First-principles data

Task: estimate the r2SCAN on HSE06 geometries result for the Ge_C–Mg_C pair in cubic diamond (carbon) (charge +1, spin 1/2, about Cs symmetry, nucleus: C with 4 C at 1.52 to 1.55 Å, 2.31 Å from the atom with the most spin, mean of 2 alike).
Answer: Voronoi spin population of the atom 0.033 electrons

Task: estimate the transition-state theory on r2SCAN+rVV10 result for the reaction Si3H8(g) → Si2H5* + SiH3* (dissociative adsorption; Si2H5 goes to the Ge rest atom and SiH3 to the Ge adatom) at an adatom and the nearest rest atom (bare Ge and bare Ge) on clean Ge(111)-(2×2) with adatoms (1.66 nm² cell) (remark: this method missed its lab check on barriers).
Answer: log10(rate/s⁻¹) per free site from the gas at 1 Torr, 300 °C -1.9, log10(rate/s⁻¹) per free site from the gas at 1 Torr, 400 °C -1.5, log10(rate/s⁻¹) per free site from the gas at 1 Torr, 500 °C -1.2, log10 k (s⁻¹) for barrier crossing from the adsorbed state, 300 °C 5.7, log10 k (s⁻¹) for barrier crossing from the adsorbed state, 400 °C 6.6 and log10 k (s⁻¹) for barrier crossing from the adsorbed state, 500 °C 7.2

Q: What does rev-vdW-DF2 give for the band of the rock of CH3 bonded to two Rh (the lower in wavenumber of 2 such; one mode per cell) at the reacting site before the step Me* + H* → CH4 (earlier: CH4 dissociates at a bond to H) on Rh(111) with no preadsorbed species (1.0 nm² cell) (remark: not checked against measurements)?
A: The infrared intensity per cell for polarization perpendicular to the surface is 0.0 km/mol.

Q: What does DD-RSH-CAM give for Fe on Ga's site in luzonite Ga3AlAs4 in P-43m (an ordered alloy) (remark: less sure for a partly filled d or f shell; this method missed its lab check)?
A: The (−/0) charge transition level above the VBM is 0.49 eV and the (−/0) charge transition level below the CBM is 1.40 eV.

Q: What does ωB97X-D3(BJ) give for the reactant complex (RC) for MoI4 + HN(CH3)2 → Mo(N(CH3)2)I3 + HI (protolysis, gas phase) (triplet)?
A: The molar entropy at 298 K and 1 bar referenced to the isolated reactants is -167.2 J/(mol K), the overall charge on the first reactant's atoms by Hirshfeld (stockholder) partitioning is -0.16 e and the fragment spin population of reactant 1 is 1.96.

Q: What does PBE0-D3(BJ) on r2SCAN+rVV10 geometries give for one CH4 molecule in amorphous phase of TiSi2O6 (at one cell's bottleneck, in a ring of 1 Ti, 7 Si and 8 O atoms, centred 1.74 Å from the nearest atom of the undisturbed glass, closest contact H to O 2.19 Å) (remark: not checked against measurements; a learned potential made the glass)?
A: The permeation barrier (highest point on the lowest-barrier path through the glass, relative to the free gas) is 1.55 eV and the diffusion activation energy ED (maximum along the most favourable pathway through the glass, measured from the most stable site) is 1.94 eV.

Task: estimate the HSE06 result for the N2 interstitial in amorphous Ga-Zn oxide with a cation ratio of Ga:Zn = 1:1 (at a site beside a void where it rests at charge 0 as an N2 molecule, with N bonded to Zn at 2.33 Å, and N bonded to no metal, Fermi level at the conduction band minimum, against N2 gas) (remark: a learned potential made the glass; not checked against measurements; without dispersion; one site in one model).
Answer: energy required to form the defect in charge state 0 1.17 eV

Q: What does r²SCAN give for Tc on Zr's site in monoclinic ZrO2 in P21/c (net spin 3 μB at charge 0 and 2 μB at charge -1) (remark: the host also self-traps holes; such values missed their lab check)?
A: The photoluminescence linewidth at 0 K for recombination of a valence-band hole with the defect in charge state -1 is 0.52 eV.

Q: What does r²SCAN give for the Si_As–Li_i pair in zinc blende gallium arsenide in F-43m, #216 (charge 0, atom: Si with 4 Ga at 2.38 to 2.42 Å and 1 Li at 2.46 Å, part of the defect)?
A: The ground-state Bader charge of Si is -0.31 e.

Task: estimate the PBEsol result for the band of the bend of OH bonded to Si (mixed with the Si-O stretch of OH bonded to Si; the lower in wavenumber of 2 such; 3 modes per cell) at the reacting site after the step O-H* + HfCl4 → O-HfCl3* + HCl on amorphous SiO2 surface with 4.1 OH groups per nm² (1.5 nm² cell) (remark: not checked against measurements; one small patch, and a learned potential made the glass; the product may have lower forms; rough, from few k-points).
Answer: IIR per cell (in-plane, x + y) 1000 km/mol

Q: What does r2SCAN with half a core hole give for an O atom (neighbours Ga at 1.83 Å (which has 4 O), Ga at 1.88 Å (5 O), In at 2.14 Å (5 O)) in amorphous In-Ga-Zn oxide (In:Ga:Zn = 1:4:1) (defect-free, quenched sample 2, 1 eV broadening, energy scale calibrated to ZnO's measured peak) (remark: such values missed their lab check; a learned potential made the glass)?
A: The onset energy of the oxygen K-edge NEXAFS spectrum at the 0.25 Mb level is 532.40 eV, the intensity-weighted mean energy of the O K-edge absorption (528–548 eV) is 539.18 eV, the energy position of peak 1 of 5 in the O K-edge X-ray absorption near-edge structure is 534.1 eV, the energy position of oxygen K-edge XANES peak 2 of 5 is 536.6 eV, the O K-edge absorption peak energy (3rd of 5 peaks) is 539.6 eV and the oxygen K-edge absorption peak energy (4th of 5 peaks) is 542.8 eV.

Task: estimate the r2SCAN+rVV10//rev-vdW-DF2 result for MoOCl4(g) + 7 SiHCl3(g) → MoSi2(s) + 4 SiCl4(g) + SiCl3OH(g) + 6 HCl(g) (remark: this method missed its lab check, putting depositions too far uphill).
Answer: E_elec(products) − E_elec(reactants) -0.18 eV, Gibbs free energy of reaction at 200 °C and 1 bar partial pressure of each gas -1.62 eV, Gibbs free energy of reaction at 300 °C and 1 bar partial pressure of each gas -1.92 eV and Gibbs free energy of reaction at 400 °C and 1 bar partial pressure of each gas -2.22 eV

Q: What does PBEsol on HSE06 geometries give for the N_O–N_O pair in zircon (ZrSiO4) (charge -1, spin 1/2, about C1 symmetry, nucleus: Zr with 2 N at 2.04 to 2.26 Å and 6 O at 2.17 to 2.38 Å, 2.26 Å from the atom with the most spin) (remark: this charge is never the stable one; the isotropic part lacks core polarization)?
A: The anisotropic component (A∥ − A_iso)/2 of the ⁹¹Zr hyperfine tensor is 0.57 MHz.

Q: What does HSE06 give for a Si atom (bonded to 4 O at 1.59 to 1.70 Å; 2.7 Å from the defect's centre; 1.6 Å into the amorphous SiO2 from the interface) at an O vacancy with added 2 H (charge +4; 0.3 Å into the amorphous HfO2 from the interface) in a stack of amorphous HfO2 on an amorphous SiO2 substrate (remark: one small model of the interface; includes a wider rearrangement of the stack; an unsure alignment; the passivant doesn't stay bonded at the defect)?
A: The ground-state intrinsic atomic orbital (IAO) charge on the silicon atom is 1.79 e.

Task: estimate the LAK on r2SCAN geometries result for an O atom (bonded to 1 Ga and 2 Zn at 1.80 to 1.95 Å) in amorphous oxide with a metal composition of In:Ga:Zn = 3:2:1 (defect-free, quenched sample 6) (remark: such values missed their lab check; a learned potential made the glass; the sign means little, as η is near 1).
Answer: oxygen-17 quadrupolar coupling C_Q -3.94 MHz

Task: estimate the r²SCAN result for an In atom (bonded to 4 O; to 5 O without the defect; 2.81 Å from the defect) at an O vacancy holding one H (charge +1; as H on metal; the missing O was bonded to 2 In and 2 Ga; nearest metals Ga at 1.9 Å, Ga at 2.4 Å, In at 2.4 Å, In at 2.8 Å and In at 3.4 Å) in amorphous oxide with a metal composition of In:Ga:Zn = 2:3:1 (remark: such values missed their lab check, which had only other elements; a learned potential made the glass).
Answer: ¹¹⁵In quadrupolar coupling constant C_Q 544 MHz and quadrupolar asymmetry 0.02

Task: estimate the r²SCAN result for an O atom (bonded to 3 Zn; to 1 In and 3 Zn without the defect; 3.46 Å from the defect) at an O vacancy (charge +2; the missing O was bonded to 1 Ga and 3 Zn; nearest metals Zn at 2.2 Å, Zn at 2.3 Å, Zn at 2.3 Å, Ga at 2.7 Å and Zn at 3.2 Å) in amorphous In-Ga-Zn oxide (In:Ga:Zn = 1:1:2) (remark: such values missed their lab check; a learned potential made the glass).
Answer: oxygen-17 quadrupolar coupling C_Q 1.93 MHz and quadrupolar asymmetry 0.26

Task: estimate the HSE06 result for the point defect Co_Al in wurtzite aluminum nitride (charge -2, spin 1, about C1 symmetry, nucleus: N with 3 Al at 1.81 to 1.82 Å and 1 Co at 2.11 Å, 2.11 Å from the atom with the most spin).
Answer: ¹⁴N Fermi contact hyperfine constant 1.70 MHz, ¹⁴N anisotropic hyperfine constant b (A∥ = a + 2b) 0.62 MHz, Voronoi spin population of the atom 0.004 electrons, atomic s spin population ρs (PAW sphere) 0.001 electrons and site-projected net spin of p character (PAW sphere) 0.001 electrons

Q: What does r²SCAN give for the point defect Te_O in sapphire (alumina) (in its lowest form at each charge) (remark: not checked against measurements)?
A: The lowest eigenvalue of the elastic dipole tensor in charge state 0 (positive for lattice expansion) is 33.4 eV, the second-largest principal component of the elastic dipole tensor for charge state 0 (positive if the defect expands the lattice) is 46.9 eV and the largest principal value of the elastic dipole tensor in charge state 0 (positive for lattice expansion) is 57.2 eV.

Task: estimate the B2GP-PLYP-D3(BJ)//ωB97X-D3(BJ) result for the gas-phase dissociative electron attachment e⁻ + CoCp(py) → Co(py)⁻ + Cp (py: pyridine) (remark: not checked against measurements; the double hybrid and the other functionals disagree; a ground state's spin is unsure).
Answer: Eth (thermochemical, 0 K) 3.56 eV

Q: What does rev-vdW-DF2 give for the band of the O-H stretch of OH bonded to Si (one mode per cell) at the reacting site after the step H2O(g) → OH* + H* (at the two atoms of one dimer (bare Si and bare Ge)) on adsorbate-free Si(001)-(2x1) (2.4 nm² cell) (remark: the product may have lower forms)?
A: The harmonic wavenumber is 3661 cm^-1.

Task: estimate the r²SCAN result for the Al_Si–Si_C pair in 4H-silicon carbide in P63mc, #186 (on the quasi-cubic site of C and the quasi-cubic site of Si, net spin 0 μB at charge +1 and 1 μB at charge 0) (remark: such barriers missed their lab check, and real ones can be far lower).
Answer: non-radiative electron-capture barrier by Marcus theory, starting from charge state +1 2.09 eV, classical thermal barrier for hole capture from the 1D configuration-coordinate model, starting charge state 0 0.00 eV and Marcus barrier for valence-band hole capture by the 0 charge state 0.00 eV

Q: What does r²SCAN give for an O atom (bonded to 1 In, 1 Ga and 2 Zn; 3.32 Å from the defect) at an O vacancy holding one H (charge +1; as H on metal; the missing O was bonded to 4 Zn; nearest metals Zn at 1.9 Å, Zn at 1.9 Å, Zn at 1.9 Å, Zn at 2.2 Å and Ga at 3.4 Å) in amorphous oxide with a metal composition of In:Ga:Zn = 5:1:6 (remark: such values missed their lab check; a learned potential made the glass)?
A: The oxygen-17 quadrupolar coupling C_Q is 2.33 MHz and the quadrupolar asymmetry is 0.42.

Q: What does DD-PBE0 on HSE06 geometries give for the Ag_Zn–H_i pair in wurtzite zinc oxide (charge +1, spin 1/2, about Cs symmetry, nucleus: Zn with 4 O at 1.94 to 2.01 Å, 3.03 Å from the atom with the most spin, mean of 2 alike) (remark: sensitive to the k-mesh; the isotropic part lacks core polarization)?
A: The ⁶⁷Zn Fermi contact parameter a is -6.82 MHz and the b(⁶⁷Zn) (hyperfine convention A∥ = a + 2b) is 0.91 MHz.